Simulation summary

cubic ruthenium aluminide (space group Pm-3m), solute Hf atoms, chemical potentials bounded by the elemental phases or spontaneous vacancy formation, competing compounds not considered; optB86b-vdW on r²SCAN geometries (remark: the same calculation in r2SCAN missed its lab check; this route is in doubt); Ru-rich equilibrium activation enthalpy of diffusion via V_Ru, with its most stable site as the zero of energy 5.70 eV; Ru-rich equilibrium activation enthalpy of diffusion via V_Al, with its most stable site as the zero of energy 5.69 eV; Al-rich equilibrium activation enthalpy of diffusion via V_Ru, with its most stable site as the zero of energy 2.55 eV; Al-rich equilibrium activation enthalpy of diffusion via V_Al, with its most stable site as the zero of energy 7.57 eV
cubic ruthenium monosilicide (space group Pm-3m), solute Ca atoms, chemical potentials bounded by the elemental phases or spontaneous vacancy formation, competing compounds not considered; optB86b-vdW on r²SCAN geometries (remark: the same calculation in r2SCAN missed its lab check; may not be converged with the cell's size; this route is in doubt); Ru-rich equilibrium activation enthalpy of diffusion via V_Ru, with its most stable site as the zero of energy 6.91 eV; Ru-rich equilibrium activation enthalpy of diffusion via V_Si, with its most stable site as the zero of energy 2.47 eV; Si-rich equilibrium activation enthalpy of diffusion via V_Ru, with its most stable site as the zero of energy 5.10 eV; Si-rich equilibrium activation enthalpy of diffusion via V_Si, with its most stable site as the zero of energy 3.07 eV
tetragonal Al3Ru2 (space group I4/mmm), solute Ta atoms, chemical potentials bounded by the elemental phases or spontaneous vacancy formation, competing compounds not considered; PBEsol on r²SCAN geometries (remark: the same calculation in r2SCAN missed its lab check; this route is in doubt); Ru-rich equilibrium activation enthalpy of diffusion via V_Ru, with its most stable site as the zero of energy 8.53 eV; Ru-rich equilibrium activation enthalpy of diffusion via V_Al, with its most stable site as the zero of energy 3.37 eV; Al-rich equilibrium activation enthalpy of diffusion via V_Ru, with its most stable site as the zero of energy 4.05 eV; Al-rich equilibrium activation enthalpy of diffusion via V_Al, with its most stable site as the zero of energy 4.49 eV